DFT results

formula	case	functional	remark	result
wurtzite Al0.67Sc0.33N with Hf on 8.33% of the cation sites and C on 8.33% of the anion sites	stress-free, one quasi-random Al28Sc16Hf4C4N44 cell, uniform polarization reversal through the layered hexagonal structure	LDA	not checked against measurements	energy barrier to polarisation reversal, ΔE_b 34.4 meV per formula unit; E_reversed − E_initial (dopants fixed in place) 13.3 meV per formula unit; P_sp (half the switching charge along c) 85.3 μC/cm²
Ce-doped polar orthorhombic ZrO2 (Pca2₁) with Ce on 12.5% of cation sites	(001) film, biaxial strain ε = +2%, one Zr28Ce4O64 quasirandom cell, lowest-lying unconstrained +P to −P path found, 32 f.u.	r2SCAN+rVV10	not checked against measurements; the path passes a structure below both polar states	energy barrier to polarisation reversal, ΔE_b 13.9 meV per formula unit
polar Pca2₁ phase of Hf0.5Zr0.5O2 with 6.25 cat.% Er and compensating vacancies on 1.56% of O sites	(111)-oriented film at 0% epitaxial strain, biaxial, one Hf15Zr15Er2O63 special quasirandom structure, uniform switching in which polar layers become spacers and vice versa	HSE06 on r2SCAN+rVV10 geometries	not checked against measurements	energy barrier to polarisation reversal, ΔE_b 46.5 meV per formula unit
polar Pca2₁ phase of HfO2 with 12.5 cat.% Y and compensating vacancies on 3.12% of O sites, the Y filling adjacent cation planes perpendicular to b in turn	lowest unconstrained ferroelectric switching pathway identified for 32 f.u., Hf28Y4O62 supercell, zero external stress	r2SCAN	not checked against measurements	energy barrier to polarisation reversal, ΔE_b 44.3 meV per formula unit
polar Pca2₁ phase of ZrO2 with 6.25 cat.% Pr and compensating vacancies on 1.56% of O sites	σ = 0, Zr30Pr2O63 SQS (one configuration), lowest path found for P reversal of 32 f.u., no constraint on the path	r2SCAN+rVV10	not checked against measurements	energy barrier to polarisation reversal, ΔE_b 29.2 meV per formula unit
polar orthorhombic (Pca21) ZrO2 with Ca on 6.25% of the cation sites and compensating vacancies on 3.12% of the O sites	(001) film at +2% biaxial strain, one quasi-random Zr30Ca2O62 cell, uniform polarization reversal with the polar and spacer layers swapping roles	PBEsol	not checked against measurements; the polar phase is strongly distorted	energy barrier to polarisation reversal, ΔE_b 22.1 meV per formula unit; E_reversed − E_initial (dopants fixed in place) 20.0 meV per formula unit; P_sp (half the switching charge along c) 35.2 μC/cm²
Sn-doped polar orthorhombic ZrO2 (Pca2₁) with Sn on 6.25% of cation sites	(111)-oriented film at -2% epitaxial strain, biaxial, one Zr30Sn2O64 special quasirandom structure, uniform switching through the t-phase	r2SCAN+rVV10	not checked against measurements	energy barrier to polarisation reversal, ΔE_b 34.5 meV per formula unit; E_reversed − E_initial (dopants fixed in place) -3.2 meV per formula unit; P_sp (half the switching charge along c) 56.7 μC/cm²; spontaneous polarization P_s perpendicular to the film plane 33.8 μC/cm²
wurtzite AlN with Mg on 16.7% of the cation sites and Si on 16.7% of the cation sites	(0001) film at +2% biaxial strain, one quasi-random Al32Mg8Si8N48 cell, uniform polarization reversal through the layered hexagonal structure	HSE06 on r2SCAN+rVV10 geometries	not checked against measurements	energy barrier to polarisation reversal, ΔE_b 298.8 meV per formula unit
polar Pca2₁ HfO2 with cation-site fractions of 3.12% Al and 3.12% V	σ = 0, Hf30AlVO64 SQS (one configuration), lowest path found for P reversal of 32 f.u., no constraint on the path	r2SCAN+rVV10	not checked against measurements	energy barrier to polarisation reversal, ΔE_b 40.8 meV per formula unit
polar Pca2₁ phase of Hf0.5Zr0.5O2 with 12.5 cat.% Ga and compensating vacancies on 3.12% of O sites	ε = +2% (biaxial), (001) film, Hf14Zr14Ga4O62 SQS supercell, uniform P reversal, oxygen moving across the cation planes via a Pbcm structure	r2SCAN+rVV10	not checked against measurements; the polar phase is strongly distorted; includes an atom's hop to another site	energy barrier to polarisation reversal, ΔE_b 172.5 meV per formula unit; E_reversed − E_initial (dopants fixed in place) 16.5 meV per formula unit; P_sp (half the switching charge along c) 79.2 μC/cm²
polar orthorhombic (Pca21) ZrO2 with Al on 6.25% of the cation sites and Ta on 6.25% of the cation sites	(001) film at -2% biaxial strain, one quasi-random Zr28Al2Ta2O64 cell, uniform polarization reversal with oxygen crossing the cation planes, through Pbcm	r2SCAN	not checked against measurements	energy barrier to polarisation reversal, ΔE_b 119.9 meV per formula unit; E_reversed − E_initial (dopants fixed in place) 1.2 meV per formula unit; P_sp (half the switching charge along c) 71.2 μC/cm²
polar orthorhombic (Pca21) ZrO2 with Y on 3.12% of the cation sites and H on 1.56% of the anion sites	stress-free, single Zr31YO63H special quasirandom structure, collective polarization reversal through the nonpolar tetragonal intermediate	PBEsol	not checked against measurements	energy barrier to polarisation reversal, ΔE_b 39.1 meV per formula unit; E_reversed − E_initial (dopants fixed in place) 6.2 meV per formula unit; P_sp (half the switching charge along c) 52.2 μC/cm²
polar orthorhombic (Pca21) HfO2 with Ca on 6.25% of the cation sites and compensating vacancies on 3.12% of the O sites	(111) film at 0% biaxial strain, one quasi-random Hf30Ca2O62 cell, uniform polarization reversal with oxygen crossing the cation planes, through Pbcm	r2SCAN	not checked against measurements	energy barrier to polarisation reversal, ΔE_b 165.7 meV per formula unit; E_reversed − E_initial (dopants fixed in place) 0.0 meV per formula unit; P_sp (half the switching charge along c) 65.6 μC/cm²
wurtzite-structure AlN containing 4.17 at.% boron and 4.17 at.% gadolinium relative to total cations	σ = 0, Al44B2Gd2N48 SQS (one configuration), lowest path found for P reversal of 48 f.u., no constraint on the path	HSE06 on r2SCAN+rVV10 geometries	not checked against measurements	energy barrier to polarisation reversal, ΔE_b 72.7 meV per formula unit
wurtzite-structure AlN containing 16.7 at.% magnesium and 16.7 at.% zirconium relative to total cations	(0001) film, biaxial strain ε = -1%, one Al32Mg8Zr8N48 quasirandom cell, lowest-lying unconstrained +P to −P path found, 48 f.u.	HSE06 on r2SCAN+rVV10 geometries	not checked against measurements	energy barrier to polarisation reversal, ΔE_b 62.6 meV per formula unit
wurtzite Zn0.67Mg0.33O with Al on 12.5% of the cation sites and compensating vacancies on 6.25% of the cation sites	stress-free, one quasi-random Zn23Mg16Al6O48 cell, uniform polarization reversal through the layered hexagonal structure	PBEsol	not checked against measurements	energy barrier to polarisation reversal, ΔE_b 26.4 meV per formula unit; E_reversed − E_initial (dopants fixed in place) -1.6 meV per formula unit
polar orthorhombic (Pca21) Hf0.5Zr0.5O2 with Ta on 12.5% of the cation sites and N on 6.25% of the anion sites	stress-free, single Hf14Zr14Ta4O60N4 special quasirandom structure, collective polarization reversal through the nonpolar tetragonal intermediate	PBEsol	not checked against measurements; the tetragonal structure is distorted	energy barrier to polarisation reversal, ΔE_b 68.4 meV per formula unit; E_reversed − E_initial (dopants fixed in place) -0.3 meV per formula unit; P_sp (half the switching charge along c) 55.1 μC/cm²
polar orthorhombic (Pca21) HfO2 with Sr on 3.12% of the cation sites and compensating vacancies on 1.56% of the O sites	(001) film at +2% biaxial strain, one quasi-random Hf31SrO63 cell, uniform polarization reversal through the tetragonal structure	LDA	not checked against measurements; the tetragonal structure is no minimum here, so the path may pass by others	energy barrier to polarisation reversal, ΔE_b 63.5 meV per formula unit; E_reversed − E_initial (dopants fixed in place) 21.3 meV per formula unit; P_sp (half the switching charge along c) 46.2 μC/cm²
wurtzite Al0.75Sc0.25N with Ca on 8.33% of the cation sites and Ti on 8.33% of the cation sites	stress-free, one quasi-random Al28Sc12Ti4Ca4N48 cell, uniform polarization reversal through the layered hexagonal structure	HSE06 on r2SCAN+rVV10 geometries	not checked against measurements	energy barrier to polarisation reversal, ΔE_b 87.3 meV per formula unit
Sn-doped polar orthorhombic Hf0.5Zr0.5O2 (Pca2₁) with Sn on 6.25% of cation sites	ε = +2% (biaxial), (001) film, Hf15Zr15Sn2O64 SQS supercell, uniform P reversal, oxygen moving across the cation planes via a Pbcm structure	r2SCAN+rVV10	not checked against measurements	energy barrier to polarisation reversal, ΔE_b 159.5 meV per formula unit; E_reversed − E_initial (dopants fixed in place) 0.9 meV per formula unit; P_sp (half the switching charge along c) 74.1 μC/cm²
polar orthorhombic (Pca21) ZrO2 with Gd on 12.5% of the cation sites and F on 6.25% of the anion sites	stress-free, one SQS (Zr28Gd4O60F4), homogeneous switching, polar layers become spacers and spacers become polar	PBEsol	not checked against measurements	energy barrier to polarisation reversal, ΔE_b 78.3 meV per formula unit; E_reversed − E_initial (dopants fixed in place) 66.8 meV per formula unit; P_sp (half the switching charge along c) 48.7 μC/cm²
polar Pca2₁ HfO2 with cation-site fractions of 3.12% Sc and 3.12% P	stress-free, single Hf30ScPO64 special quasirandom structure, collective polarization reversal through the Pbcm intermediate with oxygen crossing the cation planes	r2SCAN	not checked against measurements	energy barrier to polarisation reversal, ΔE_b 181.7 meV per formula unit; E_reversed − E_initial (dopants fixed in place) 0.6 meV per formula unit; P_sp (half the switching charge along c) 75.7 μC/cm²
polar Pca2₁ phase of Hf0.25Zr0.75O2 with 6.25 cat.% Mg and compensating vacancies on 3.12% of O sites	σ = 0, Zr23Hf7Mg2O62 SQS (one configuration), lowest path found for P reversal of 32 f.u., no constraint on the path	HSE06 on r2SCAN+rVV10 geometries	not checked against measurements	energy barrier to polarisation reversal, ΔE_b 20.0 meV per formula unit
wurtzite-structure GaN containing 8.33 at.% magnesium and 8.33 at.% zirconium relative to total cations	(0001) film with ε_xx = ε_yy = +2% in the film plane, one Ga40Mg4Zr4N48 SQS supercell, all dipoles reversed together via the layered hexagonal structure	r2SCAN	not checked against measurements	energy barrier to polarisation reversal, ΔE_b 342.7 meV per formula unit; E_reversed − E_initial (dopants fixed in place) 1.5 meV per formula unit; P_sp (half the switching charge along c) 117.2 μC/cm²